At the r2SCAN level, Ba2La2SbAs in Cmcm shows an average bond length from As to its 9 closest atoms of 3.464 Å.